optB86b-vdW predicts that a two-dimensional crystal of rhombohedral GeSb$_{2}$Se$_{4}$ (R3m) (1L nanosheet) has a cleavage energy of 0.44 J/m^2.